Compound	Space group	System	Method	Remark	Electron affinity [eV]
Na₂CuInP₂	-	slab model of the (001) surface, around 7 Å in thickness	r2SCAN+D3(BJ)	-	1.79
BiTeI	-	Si_Bi defect in a sheet, 8.33% Si-doped, at an in-plane biaxial strain of +0.75%	PBE	doubtful	4.86
cotunnite-type CaH₂(100) surface	-	slab thickness = 11.8 Å	PBE+D3	-	2.41
monoclinic YNbO₄(001) surface	P2/c, no. 13	slab thickness = 10.5 Å	BLYP	-	3.56